{"formula": "SiGeO₄ with the CAN topology and 9 –CF₂– linkages", "xc": "r²SCAN-D4", "binding energy of H₂O [kJ mol⁻¹]": 34.8, "density [g/cm³]": 2.55}